DFT results

MgCdZn2S3Te [Pmm2], 1 + 1 superlattice
functional: PBE+D3(BJ)
effective mass of electrons: 0.15 mₑ